Calculated properties

According to SevenNet-l3i5 (machine-learned potential), trigonal Ga$_3$NPAs [P3m1, #156] has a lowest zone-centre optic mode frequency (negative when imaginary) of 57.96 cm⁻¹.
At the MACE-MPA-0+D3(BJ) (machine-learned potential) level, orthorhombic ordered In$_{0.5}$Ga$_{0.5}$Se [Pmn2$_1$, #31] shows a lowest zone-centre optic mode frequency (negative when imaginary) of 20.47 cm⁻¹.
According to PET-OMat-S (machine-learned potential), orthorhombic Pd$_2$CoTi$_3$Ge$_3$ [Amm2, #38] has a lowest zone-centre optic mode frequency (negative when imaginary) of 61.04 cm⁻¹.
At the SevenNet-l3i5 (machine-learned potential) level, orthorhombic AlNiLaSb [Pmn2$_1$, #31] shows a lowest zone-centre optic mode frequency (negative when imaginary) of 42.18 cm⁻¹.
At the PET-MAD-S 1.6 (machine-learned potential) level, monoclinic Ti$_5$C$_2$N$_3$ [C2/m, #12] shows a lowest zone-centre optic mode frequency (negative when imaginary) of 203.5 cm⁻¹.
According to PBEsol, AgCu [P3m1] has a lowest zone-centre optic mode frequency (negative when imaginary) of 56.52 cm⁻¹.
At the PBEsol level, monoclinic ordered GaP$_{0.4}$As$_{0.4}$Sb$_{0.2}$ [Cm, #8] shows a lowest zone-centre optic mode frequency (negative when imaginary) of 53.96 cm⁻¹.
According to Stillinger-Weber (force field), Zn2SeTe [Pmn21] has a lowest zone-centre optic mode frequency (negative when imaginary) of 76.10 cm⁻¹.
According to SevenNet-l3i5 (machine-learned potential), CoPtNi [Imm2] has a lowest zone-centre optic mode frequency (negative when imaginary) of 133.5 cm⁻¹.
According to MACE-MPA-0 (machine-learned potential), rhombohedral Ni$_4$Pd [R$\bar{3}$m, #166] has a lowest zone-centre optic mode frequency (negative when imaginary) of 76.36 cm⁻¹.
At the PET-OMat-S (machine-learned potential) level, WMo3 [Cmme] shows a lowest zone-centre optic mode frequency (negative when imaginary) of 52.05 cm⁻¹.
At the MEAM (force field) level, hexagonal NiPd [P$\bar{6}$m2, #187] shows a lowest zone-centre optic mode frequency (negative when imaginary) of 118.0 cm⁻¹.
According to PET-MAD-S 1.6 (machine-learned potential), tetragonal ScBSe$_3$ [I$\bar{4}$m2, #119] has a lowest zone-centre optic mode frequency (negative when imaginary) of 42.26 cm⁻¹.
According to SevenNet-l3i5 (machine-learned potential), orthorhombic MoTi$_3$N$_2$ [Imm2, #44] has a lowest zone-centre optic mode frequency (negative when imaginary) of 137.4 cm⁻¹.
At the PET-MAD-S 1.6 (machine-learned potential) level, trigonal MoNbN$_2$ [P3m1, #156] shows a lowest zone-centre optic mode frequency (negative when imaginary) of 119.4 cm⁻¹.
At the PBEsol level, Mg2SnSiN4 [I-4] shows a lowest zone-centre optic mode frequency (negative when imaginary) of 225.7 cm⁻¹, an average high-frequency dielectric constant of 5.223, a direction-averaged n(0) of 2.285 and a birefringence (n$_e$ − n$_o$) of 0.093.
At the PBE+D3(BJ) level, GeSSe [P3m1] shows a lowest zone-centre optic mode frequency (negative when imaginary) of 151.2 cm⁻¹.
At the PBE+D3(BJ) level, monoclinic ordered W$_{0.5}$Mo$_{0.5}$S$_{1.75}$Se$_{0.25}$ [Pm, #6] shows a lowest zone-centre optic mode frequency (negative when imaginary) of 81.14 cm⁻¹.
According to MACE-MPA-0 (machine-learned potential), monoclinic Co$_2$VTiSi$_2$ [P2$_1$/m, #11] has a lowest zone-centre optic mode frequency (negative when imaginary) of 118.0 cm⁻¹.
At the PET-OMat-S (machine-learned potential) level, orthorhombic NiPdGe [Pmn2$_1$, #31] shows a lowest zone-centre optic mode frequency (negative when imaginary) of 53.96 cm⁻¹.
At the PBE level, trigonal SnGe$_2$SeTe$_2$ [P3m1, #156] shows a lowest zone-centre optic mode frequency (negative when imaginary) of 47.55 cm⁻¹.
At the PBEsol level, trigonal ordered Mg$_{0.5}$Zn$_{0.5}$Se [P3m1, #156] shows a lowest zone-centre optic mode frequency (negative when imaginary) of 49.13 cm⁻¹ and an average high-frequency dielectric constant of 5.978.
At the PET-OMat-S (machine-learned potential) level, monoclinic Ti$_2$HfN$_3$ [C2/c, #15] shows a lowest zone-centre optic mode frequency (negative when imaginary) of 102.7 cm⁻¹.
At the PBE level, rhombohedral Al$_2$CS [R3m, #160] shows a lowest zone-centre optic mode frequency (negative when imaginary) of 146.9 cm⁻¹ and an average high-frequency dielectric constant of 7.042.
According to PET-OMAD-S (machine-learned potential), orthorhombic SnHfS$_4$ [Imma, #74] has a lowest zone-centre optic mode frequency (negative when imaginary) of 42.31 cm⁻¹.
According to EAM (force field), rhombohedral Au$_2$Ni$_3$ [R$\bar{3}$m, #166] has a lowest zone-centre optic mode frequency (negative when imaginary) of 40.00 cm⁻¹.
At the PET-OMat-S (machine-learned potential) level, orthorhombic NiCoGeSi [Pmn2$_1$, #31] shows a lowest zone-centre optic mode frequency (negative when imaginary) of 124.7 cm⁻¹.
According to PET-OMat-S (machine-learned potential), GaAlAsSb [P3m1] has a lowest zone-centre optic mode frequency (negative when imaginary) of 54.03 cm⁻¹.
According to PET-MAD-S 1.6 (machine-learned potential), rhombohedral BeGeAs$_2$ [R3m, #160] has a lowest zone-centre optic mode frequency (negative when imaginary) of 74.53 cm⁻¹.
At the SevenNet-0 (machine-learned potential) level, ZnGeN2 [R3m] shows a lowest zone-centre optic mode frequency (negative when imaginary) of 128.2 cm⁻¹.
According to PBEsol, trigonal SnInAg [P3m1, #156] has a lowest zone-centre optic mode frequency (negative when imaginary) of 60.60 cm⁻¹.
According to SevenNet-0+D3(BJ) (machine-learned potential), BiSb3S3Te3 [Cm] has a lowest zone-centre optic mode frequency (negative when imaginary) of 22.69 cm⁻¹.